Computed values

Pb5S4Te [C2/m], (010) surface, 8.6 Å film by GGA-PBE -> conduction band minimum below the vacuum level 3.4 eV
NiCu2Al3(10-10) surface [No. 164], 3.6-Å-thick slab by GGA-PBE -> mean density of states in a window of roughly ±0.2 eV centred on EF 0.479 states/eV per atom
zirconium orthogermanate [No. 65] by HSE06@PBE -> calculated direct band gap 3.076 eV
ordered LiZnSb0.75P0.25 [No. 215] by GGA-PBEsol -> directionally averaged hole effective mass (harmonic mean) 0.111 m_0, Voigt–Reuss–Hill shear modulus 33.42 GPa, Young's modulus (Voigt–Reuss–Hill average) 82.33 GPa, maximum zone-centre vibrational frequency of the computational cell 346.8 cm⁻¹, formation energy referenced to the F-43m phases of LiZnP and LiZnSb 26.12 meV per atom, VRH Poisson's ratio 0.232
TiSn2SSe5 [No. 156], substitutional Sb on the Se site (Sb_Se) (site 5 of 5), 1 out of 20 by r²SCAN+rVV10 -> calculated ε(lowest unoccupied) − ε(highest occupied) 0.000 eV
Al2NP(10-10) surface [No. 166], 5.4-Å-thick slab by GGA-PBEsol -> nearest-neighbor distance averaged over all atoms 2.039 angstrom, vertical distance between the film's topmost and bottommost nuclei 5.210 angstrom, minimum distance between any two atoms 1.797 angstrom
CuPt-ordered In0.5Ga0.5P(11-20) surface, 8.0-Å-thick slab by rSCAN -> ionisation energy 5.6 eV
MnP-type tungsten monophosphide(100) surface [No. 62], 5.7-Å-thick slab by DFT-LDA -> work function 5.3 eV
Si2Ge2H, ultrathin sheet, bromine replacing the outermost hydrogen by r²SCAN -> calculated direct band gap 0.920 eV
Ga3B2As4Sb [No. 160] by MACE-MPA-0+D3(BJ) (machine-learned potential) -> bulk modulus 68 GPa
BiSb3Se3Te3 [No. 6], ultrathin sheet, 1L nanosheet by PBE+D3(BJ) -> formation energy per atom -0.1 eV atom⁻¹
titanium(III) oxybromide [No. 59], ultrathin sheet, 2-layer stack by DFT-LDA -> mean density of states in a window of roughly ±0.2 eV centred on EF 0.515 states/eV per atom